DFT results

[r2SCAN+rVV10] hexagonal MoTe2(0001) covered by rhombohedral Ge4As2Te7(0001): interface dipole = 0.01 eV
[r2SCAN+rVV10] monoclinic Ga2S3(010) covered by δ-NbN(100): interface dipole = -1.90 eV